We ran ωB97X-D3(BJ) on the pre-reaction complex of the gas-phase oxidative addition RhCl(CO)2 + SiH2Cl2 → Rh(SiH2Cl)Cl2(CO)2 (singlet) and found that its silicon–chlorine distance for the bond that the reaction cleaves is 2.06 Å, its Mayer bond order of the reaction's scissile Si–Cl bond is 1.14, its Rh–Si distance (bond formed in the reaction) is 2.31 Å, its Rh–Si Mayer BO (bond made in the reaction) is 0.81, its Rh–Cl distance (bond formed in the reaction) is 3.55 Å and its Rh–Cl Mayer BO (bond made in the reaction) is 0.03.